Simulation summary

RPBE predicts that Cu replacing Ru at the coincidence heterointerface of RuAl(110) and the Ta-terminated (0001) face of WC-prototype TaN (one impurity atom per 1.51 nm², near-coincidence match of 6:10 surface cells, in-plane rotation 24.7°, misfit accommodated by straining TaN 1.6% and -0.5%) (remark: the same calculation in r2SCAN missed its lab check; an idealized interface, with no sites tried inside the TaN; the conductor would break within itself first) has an effect of solute on work of separation, per solute atom, Rice-Wang (positive = cohesion-enhancing, negative = embrittling), RuAl-side fracture surface carrying the solute of -0.61 eV. RPBE gives Ru at the coincidence-lattice interface between Ir(111) and Si-terminated 3C-SiC(111) (one impurity atom per 0.77 nm², near-coincidence match of 4:3 surface cells, in-plane rotation 30°, misfit accommodated by straining SiC 1.9% and 1.9%) (remark: the same calculation in r2SCAN missed its lab check; an idealized interface, with no sites tried inside the SiC; the conductor would break within itself first) a change in Griffith work of interfacial separation per solute atom (Rice-Wang, negative if embrittling), solute on the iridium fracture surface of -0.09 eV.